Computed values

HSE06+D3(BJ) run on C4H4I2CdN2 (C2/c) finished: calculated band-gap energy = 2.7 eV